formula & symmetry & case & theory & remark & result \\
\hline
wurtzite AlN & - & B at the Al position adjacent to Ca at the Al position (B(Al)–Ca(Al)), charge state 0, total spin 1/2, point group approx. Cs & r2SCAN on HSE06 geometries & - & net spin magnetization summed over all Al sites 0.00 electrons; net spin magnetization summed over all B sites 0.00 electrons; net spin magnetization summed over all Ca sites 0.00 electrons; net spin magnetization summed over all N sites 1.00 electrons \\
hexagonal La2O3 & P-3m1, #164 & Al at the La position adjacent to Y at the La position (Al(La)–Y(La)), spin-1/2 center with charge +1 and roughly C1 symmetry & HSE06 & a lower, rearranged state exists & net spin magnetization summed over all Al sites 0.00 electrons; net spin magnetization summed over all La sites -0.01 electrons; net spin magnetization summed over all O sites 1.02 electrons; net spin magnetization summed over all Y sites -0.01 electrons \\
α-Al2O3 & - & Ge at the Al position adjacent to Zr at the Al position (Ge(Al)–Zr(Al)), spin-1/2 center with charge +1 and roughly C3 symmetry & HSE06 & this charge is never the stable one & net spin magnetization summed over all Al sites 0.02 electrons; net spin magnetization summed over all Ge sites 0.38 electrons; net spin magnetization summed over all O sites 0.55 electrons; net spin magnetization summed over all Zr sites 0.06 electrons \\
monoclinic ZrO2 & P21/c, #14 & Al at the Zr position adjacent to N at the O position (Al(Zr)–N(O)), net charge +1, electron spin 1/2, host O site with 3 bonds to Zr averaging 2.09 Å, symmetry close to C1 & r2SCAN on HSE06 geometries & this charge is never the stable one & net spin magnetization summed over all Al sites 0.00 electrons; net spin magnetization summed over all N sites 0.78 electrons; net spin magnetization summed over all O sites 0.22 electrons; net spin magnetization summed over all Zr sites 0.00 electrons \\